First-principles data

formula & space group & case & method & result \\
\hline
LiNbFeSn & F-43m & - & MGGAC & hole mass (harmonic mean over directions) 0.819 m_e \\
alpha-AgSbS2 & C2/c & +2.4% biaxial strain in the (100) plane, other dimensions held & r2SCAN & hole mass (harmonic mean over directions) 1.046 m_e; energy relative to the unstrained cell 4.210 meV/atom; mean in-plane stress, positive in tension 1.145 GPa \\